Simulation summary

a single Zr adatom at an A step (with a square microfacet) of Co(0001) | transition-state theory on RPBE (remark: the same calculation in r2SCAN+rVV10 missed its lab check on barriers; the prefactor is assumed, and may be tenfold off) | rate per path of descending the step by exchange (25 °C): 1.5e+07 s⁻¹ | rate per path of descending the step by exchange (100 °C): 1.6e+08 s⁻¹ | rate per path of descending the step by exchange (250 °C): 2.4e+09 s⁻¹ | rate per path of descending the step by exchange (400 °C): 1.1e+10 s⁻¹
amorphous gallium zinc oxide with an atomic Ga:Zn ratio of 1:2, O atom (bonded to 4 Zn; 3.11 Å from the defect) at interstitial H (charge -1; as a hydroxyl; nearest metals Zn at 2.2 Å, Zn at 2.4 Å, Zn at 2.5 Å, Zn at 2.6 Å and Zn at 2.7 Å) | HSE06 on r²SCAN geometries (remark: such values missed their lab check; a learned potential made the glass; metals trap two of the electrons, and in HSE06 such forms are almost never as stable as charge +1; includes a lasting rearrangement of the glass) | quadrupole coupling C_Q of ¹⁷O: -1.41 MHz
hexagonal La₂O₃ [P3̄m1, #164], substitutional nitrogen on the oxygen site adjacent to hydrogen at an interstitial site, charge -1, spin 1/2, on the O site with 6 La at a mean 2.73 Å, about C3v symmetry, nucleus: La with 6 O at 2.36 to 2.78 Å, 1 H at 2.38 Å and 1 N at 2.83 Å, 2.38 Å from the atom with the most spin, mean of 3 alike | HSE06 (remark: this charge is never the stable one) | net spin on the atom (in its Voronoi cell): 0.061 electrons | net p spin on the atom (in its PAW sphere): 0.003 electrons | net d spin on the atom (in its PAW sphere): 0.035 electrons | net f spin on the atom (in its PAW sphere): 0.011 electrons
amorphous indium gallium oxide with an atomic In:Ga ratio of 1:2, O atom (neighbours Ga at 1.86 Å (which has 4 O), Ga at 1.87 Å (3 O), In at 2.27 Å (6 O); 2.2 Å from the defect) at an O vacancy (charge 0; the missing O was bonded to 1 In and 2 Ga; nearest metals Ga at 1.2 Å, In at 2.2 Å, Ga at 2.6 Å, Ga at 2.8 Å and Ga at 3.5 Å), spectral broadening 1 eV, measured ZnO peak used as the energy calibration standard | r²SCAN with a full core hole (remark: not checked against measurements; a learned potential made the glass) | peak cross-section of the O K-edge absorption (1st of 3 peaks): 1.11 Mb | peak cross-section of the O K-edge absorption (2nd of 3 peaks): 0.97 Mb | peak cross-section of the O K-edge absorption (3rd of 3 peaks): 0.65 Mb
hafnon (HfO₄Si), silicon on the hafnium site adjacent to substitutional yttrium on the hafnium site, q = -2, S = 1/2, approximately C1 symmetry | PBEsol on HSE06 geometries | net spin on all the Hf atoms: 0.01 electrons | net spin on all the O atoms: 0.37 electrons | net spin on all the Si atoms: 0.61 electrons | net spin on all the Y atoms: 0.00 electrons
AlCTi₂ [P6₃/mmc, #194], phosphorus at an interstitial site, most favorable position, P surrounded by 3 Al and 6 Ti atoms | r2SCAN | shortest P-Al distance: 2.33 Å | shortest P-Ti distance: 2.80 Å | distance of P from the nearest ideal Al site: 1.76 Å
homogeneous gas reaction in which MoOCl₃ and SiH₂Cl₂ swap ligands to yield MoH(O)Cl₂ and SiHCl₃ | ωB97X-D3(BJ) | Mo-H distance (new bond in the first product): 1.66 Å | Mo-H Mayer bond order (new bond in the first product): 0.95 | Hirshfeld charge on the Mo in the first product: 0.72 e | Si-Cl distance (new bond in the second product): 2.03 Å | Si-Cl Mayer bond order (new bond in the second product): 1.22 | Hirshfeld charge on the Si in the second product: 0.35 e
wurtzite AlN [P63mc], P on Al's site, net spin 1 μB at charge +1 and 0 μB at charge 0, in a metastable form at charge +1 | DD-r²SCAN (remark: one charge is never the lowest (negative U); such values missed their lab check) | relaxation energy (charge +1, from the geometry of charge 0): 1.50 eV | Huang Rhys factor (charge +1, from the geometry of charge 0): 32 | effective phonon energy (charge +1, along the +1/0 configuration coordinate): 43 meV | relaxation energy (charge 0, from the geometry of charge +1): 1.84 eV | Huang Rhys factor (charge 0, from the geometry of charge +1): 29 | effective phonon energy (charge 0, along the +1/0 configuration coordinate): 60 meV
hydroxylated bixbyite Y₂O₃(111) slab carrying 3.1 bridge-bonded OH per nm², those unreacted O-H bonds that were held in place (5 per cell) around the step O-H* + SiMe3(NMe2) → O-SiMe3* + HNMe2, in-plane cell area of 1.9 nm² | finite-field PBEsol (remark: not checked against measurements; each bond is taken as a local mode) | summed infrared intensity of their stretches (before the step, field normal to the surface): 58 km/mol
Si₂Zr [Cmcm, #63], substitutional scandium on the zirconium site | r2SCAN (remark: not checked against measurements) | solution energy (against bulk Sc and bulk Zr): 0.13 eV
elimination of one (CH₃)₃CN ligand from surface-bound Mo((CH₃)₃CN)2(N(CH₃)₂)2, leaving Mo((CH₃)₃CN)(N(CH₃)₂)2* and (CH₃)₃CN* on Mo(321) with a 5.4 Si/nm² precoverage, in-plane cell area 1.67 nm² | rev-vdW-DF2 (remark: this method missed its lab check on clean surfaces' barriers; the clean surface's value is doubtful) | energy of the transition state less that on the clean surface, both relative to the gas: 2.35 eV
beta-Ga₂O₃ [C2/m, #12], substitutional iron on the gallium site adjacent to substitutional zinc on the gallium site, charge -1, spin 5/2, on the Ga site with 4 O at a mean 1.84 Å and the Ga site with 6 O at a mean 2.00 Å, about C1 symmetry, nucleus: Zn with 4 O at 1.92 to 1.96 Å, part of the defect, 3.27 Å from the atom with the most spin | r²SCAN on HSE06 geometries | quadrupole coupling eQVzz/h of ⁶⁷Zn: 8.31 MHz | net spin on the atom (in its Voronoi cell): 0.012 electrons